DFT results

Q: What does r2SCAN give for hexagonal LuGaO3 [P63cm]?
A: The aa component of the lattice thermal conductivity tensor at room temperature (BTE with r2SCAN force constants) is 14.30 W/(m·K), the BTE-calculated b-direction phonon thermal conductivity κ_ph at room temperature in r2SCAN is 14.30 W/(m·K), the lattice thermal conductivity κ_L in the c direction at room temperature from the phonon BTE with the r2SCAN functional is 17.30 W/(m·K), the phonon MFP at 50% of cumulative κ_L at room temperature from the Boltzmann transport equation with r2SCAN is 141.4 nm, the average LTC at room temperature excluding isotope scattering, from r2SCAN Boltzmann transport calculations is 15.33 W/(m·K) and the four-phonon contribution to the total scattering rate of heat-carrying phonons at room temperature (BTE, r2SCAN) is 3.2 %.